First-principles data

Crystal & System & Method & d_min(Mg-Rh) [Å] & net atomic charge of the Mg solute from Bader analysis [e] & Δδn (normal expansion, relative to clean GB) [Å] \\
\hline
Mg at the Σ3 (111)[1-10] symmetric tilt grain boundary (coherent twin) in fcc Rh & substituting for Rh, 3.2 solute atoms per nm² & r2SCAN & 2.68 & 1.61 & 0.03 \\